indium gallium oxide (amorphous, 1 In per 2 Ga), O atom (bonded to 1 In and 2 Ga; 2.38 Å from the defect) at interstitial H (charge -1; as H on metal; nearest metals In at 1.8 Å, Ga at 2.3 Å, Ga at 2.5 Å, In at 3.0 Å and In at 3.1 Å) by r2SCAN (remark: such values missed their lab check; a learned potential made the glass; usually not the lowest form at this charge) -> ¹⁷O quadrupole coupling constant (C_Q) 5.20 MHz, quadrupole asymmetry parameter η 0.39
amorphous In2O3, O atom (bonded to 4 In; 3.51 Å from the defect) at an O vacancy holding two H (charge +2; as one H on metal and a hydroxyl; the missing O was bonded to 4 In; nearest metals In at 2.0 Å, In at 2.3 Å, In at 2.4 Å, In at 2.9 Å and In at 4.0 Å) by HSE06 on r2SCAN geometries (remark: such values missed their lab check; a learned potential made the glass) -> ¹⁷O quadrupole coupling constant (C_Q) 2.38 MHz